Si3N4 (amorphous, surface NH2: 4.3 nm⁻², surface NH: 4.3 nm⁻²), etch step (*N)3Si(NH2) + HF(g) → (*N)3SiF + NH3(g) (HF replacing NH2), at the Si atom initially coordinated to four N atoms at 1.73, 1.73, 1.79 and 1.79 Å, breaking the 1.73 Å bond, 1.16 nm² supercell | r2SCAN+rVV10 (remark: its edge-sharing tetrahedra may be unusually reactive; one patch of a glass that a learned potential made; one site of one small amorphous model; the surface is metastable, as it has a lower form) | slab HOMO energy vs. vacuum after reaction, with any gas-phase product removed -4.91 eV | vacuum-aligned lowest unoccupied level of the product slab, free of gaseous products -1.03 eV | change in outward dipole moment per cell after the reaction step and removal of any gaseous product, relative to the surface before the step -0.25 e Å
mono-H-terminated Si(100)-(2×1) (one H bonded to each dimer atom) following adsorption of 5.1 HF per nm², in-plane supercell area: 1.18 nm2 | r2SCAN+rVV10 (remark: a rebuilt layer, which a real surface needn't reach; this method missed its lab check on level shifts) | E_HOMO of the slab (vs. vacuum level) -5.74 eV | E_LUMO − E_vac of the slab -4.11 eV
bare buckled-dimer Ge(100), p(2×2) cell, following fluorine adsorption to 15.6 × 10¹⁴ cm⁻², in-plane supercell area: 1.28 nm2 | HSE06//r2SCAN+rVV10 (remark: a rebuilt layer, which a real surface needn't reach; r2SCAN+rVV10 missed its lab check on level shifts) | E_HOMO of the slab (vs. vacuum level) -8.05 eV | E_LUMO − E_vac of the slab -6.15 eV
amorphous SiO2 with a surface OH density of 4.1 nm⁻², reaction O-H* + AlMe3 → O-AlMe2* + CH4 (first ligand exchange), computational cell spanning 1.45 nm^2 | r2SCAN+rVV10 (remark: one patch of a glass that a learned potential made) | slab HOMO energy vs. vacuum after reaction (any gas-phase product removed) -6.40 eV | lowest unoccupied energy level of the product slab with respect to vacuum, without any gaseous by-product -1.92 eV | change in outward dipole moment per cell from the pre-reaction to the post-reaction surface (any gaseous product removed) 0.00 e Å
amorphous HfO2 with 6.7 OH per nm², full inhibitor layer of 1-hexyne (bound by BuCCH + OH* → C6H9* + H2O), 1.19 nm² cell, 5.0 molecules per nm² | r2SCAN+rVV10 (remark: one patch of a glass that a learned potential made; the full layer is unfavourable at 200 °C and 100 Pa) | absolute energy of the slab's highest occupied level (vs. vacuum) -4.94 eV | E_CBM − E_vac of the slab -1.52 eV
fivefold site of ScF3(100), in-plane supercell area: 1.62 nm2 | r2SCAN+rVV10 | E_HOMO of the slab (vs. vacuum level) -10.08 eV | E_LUMO − E_vac of the slab -4.12 eV
Si0.5Ge0.5(100)(2×1) with two H per dimer (one on each atom), etch step F2(g) → F (on a further Si) + F (on the site's own Si), with the surface's Ge-Si (the named bond) parted (the first reaction of F2 near the Si-Ge back bond of (*Ge)2(*GeH)SiH), at a site with one Ge that starts bonded to Si at 2.39, Si at 2.40, Si at 2.44 and Ge at 2.45 Å, 1.22 nm² cell | r2SCAN+rVV10 (remark: its k-points omit Γ, so the gap may be too wide; one random arrangement of the alloy) | E_HOMO − E_vac of the slab before reaction -5.06 eV | vacuum-referenced lowest unoccupied eigenvalue of the slab prior to the step -3.38 eV
clean Si(001)-2×1, with its top layer of Sb, reaction In (adatom) + Sb (top layer) → In (top layer) + Sb (adatom) (incorporation of an adatom), computational cell spanning 2.36 nm^2 | r2SCAN+rVV10 (remark: its k-points omit Γ, so the gap may be too wide) | highest occupied level of the slab (with In in the top layer, and the Sb atom that it displaced as an adatom nearby, relative to vacuum) -5.13 eV | lowest unoccupied level of the slab (with In in the top layer, and the Sb atom that it displaced as an adatom nearby, relative to vacuum) -4.39 eV
clean TiO2 anatase (101), etch step SF4(g) → F (on 1 Ti) + SF3 (on 1 O) (SF4 breaking its S-F bond), lateral cell size: 1.16 nm² | r2SCAN+rVV10 | E_HOMO − E_vac of the slab before reaction -7.85 eV | vacuum-referenced lowest unoccupied eigenvalue of the slab prior to the step -4.97 eV | change in surface-normal dipole per cell with products adsorbed vs. the pre-reaction surface (outward positive) -0.23 e Å
initially bare α-Al2O3(0001), after replacing 0.7 O per nm² by 2 Cl each, 1.37 nm² cell | r2SCAN+rVV10 | E_HOMO of the slab (vs. vacuum level) -7.36 eV | E_LUMO − E_vac of the slab -2.65 eV
bare diamond(100), with symmetric dimers (2×1), in-plane supercell area: 1.01 nm2 | r2SCAN+rVV10 (remark: r2SCAN+rVV10's magnetism here may be an artefact) | E_HOMO of the slab (vs. vacuum level) -5.97 eV | E_LUMO − E_vac of the slab -4.09 eV
bare (100)-oriented MgO substrate, etch step COF2(g) → COF (on 1 Mg and 1 O) + F (on 2 Mg) (COF2 breaking its C-F bond), lateral cell size: 1.41 nm² | r2SCAN+rVV10 | E_HOMO − E_vac of the slab before reaction -5.47 eV | vacuum-referenced lowest unoccupied eigenvalue of the slab prior to the step -1.40 eV
otherwise H-covered AlN(0001), reaction NH2* + H* → NH3(g) (recombinative desorption) at two neighbouring top atoms (Al-NH2 and Al-H), H on three top atoms in four, 1.00 nm² cell | r2SCAN+rVV10 (remark: its k-points omit Γ, so the gap may be too wide; the surface rearranged as it relaxed) | E_HOMO − E_vac of the slab before the reaction step -7.56 eV | lowest unoccupied eigenvalue of the slab prior to the step (E_vac = 0) -3.36 eV | slab HOMO energy vs. vacuum after reaction (any gas-phase product removed) -5.61 eV